1. interstitial Nb in amorphous Si$_{3}$N$_{4}$, defect charge +2, E$_{F}$ at mid-gap, mean over cells (lowest-energy site in each): DD-PBE0 on r2SCAN geometries (remark: not checked against measurements; a learned potential made the glass; the guest binds to a flaw of the glass in some cells) insertion energy relative to an isolated Nb atom -4.86 eV
2. LaAlO$_{3}$ (amorphous), one Ne atom, most stable location in one simulation box, center-to-nearest-atom distance in undisturbed glass: 2.43 Å, shortest contact: Ne···O 2.57 Å: PBE0-D3(BJ) on r2SCAN+rVV10 geometries (remark: not checked against measurements; a learned potential made the glass) energy of solution from the gas phase (negative if energetically favourable) 0.50 eV
3. tetragonal Nb$_{4}$N$_{3}$ (I4/mmm), substitutional platinum impurity at the niobium site, lowest-energy inequivalent site, rich limits bounded by the elemental phases or spontaneous vacancy formation, competing compounds not considered: PBEsol on r2SCAN geometries (remark: not checked against measurements) solution energy of Pt under Nb-rich conditions, relative to bulk Pt 3.28 eV, solution energy of Pt under N-rich conditions, relative to bulk Pt 1.24 eV
4. trigonal Ni$_{2}$Al$_{3}$ (P$\bar{3}$m1), sulfur trapped by the nickel vacancy, S coordinated by 7 Al, vacancy formation energy included, S referenced to S$_{2}$ gas and removed Ni to elemental Ni: r²SCAN (remark: not checked against measurements) solution energy E$_{sol}$ excluding zero-point energy 1.47 eV, heat of solution with zero-point correction 1.50 eV